DFT results

GeSe, sheet, +1.2% uniaxial strain along a shortest lattice vector by DFT-PBEsol => electron affinity 3.5 eV
ordered SnS₁.₂₅Se₀.₇₅, 2D sheet, +2.4% biaxial strain in its plane by DFT-PBEsol (remark: doubtful) => electron affinity 5.3 eV
zirconium nitride bromide, 2D sheet, +1% biaxial strain in its plane by DFT (LDA) => electron affinity 5.0 eV
FePTe₃, 2D sheet, +1% uniaxial strain in its plane, at right angles to a shortest lattice vector by DFT-PBEsol => electron affinity 4.7 eV
WMoS4, sheet, +1.5% uniaxial strain in its plane, at right angles to a shortest lattice vector, other dimensions held by DFT (LDA) => electron affinity 4.5 eV
GeBiSbS4, sheet, +1% biaxial strain in its plane by r2SCAN+rVV10 (remark: doubtful) => electron affinity 5.1 eV
tantalum nickel selenide, 2D sheet, +4.5% biaxial strain in its plane by DFT-PBE => electron affinity 4.9 eV
Sb2Se2Te, sheet by DFT (LDA) => electron affinity 4.8 eV
Hf₂TiSnS₈, 2D sheet, +0.8% biaxial strain in its plane by DFT-PBE => electron affinity 5.8 eV
Hf4Se3S5, sheet, +1.2% biaxial strain in its plane by RPBE => electron affinity 5.0 eV
indium monoselenide, 2D sheet, +1.2% uniaxial strain in its plane, at right angles to a shortest lattice vector by DFT-PBE => electron affinity 4.6 eV
ordered SnS₀.₅Te₀.₅, 2D sheet, +4% biaxial strain in its plane by DFT-PBEsol => electron affinity 3.7 eV
SnSSe, sheet, +1% biaxial strain in its plane by DFT-PBEsol (remark: doubtful) => electron affinity 5.4 eV
tin disulfide, 2D sheet, +1.5% biaxial strain in its plane by PBEsol+D3(BJ) => electron affinity 5.3 eV
GeBi2Te4, sheet, -1% biaxial strain in its plane by vdW-DF-cx (remark: doubtful) => electron affinity 4.7 eV
WMo3SSe7, sheet, -2% biaxial strain in its plane by DFT-PBE (remark: doubtful) => electron affinity 3.8 eV